Compound  Space group  Case  Functional  Distance from N to O (the nearest O) [Å]  Stretching force constant between N and O (the nearest O) [eV/Å²]  Distance from N to O (the 2nd nearest O) [Å]  Stretching force constant between N and O (the 2nd nearest O) [eV/Å²]
monoclinic HfO₂  P2₁/c  N_O center, threefold-coordinated O site, -1 charge state  r²SCAN  2.59  5.1  2.61  5.0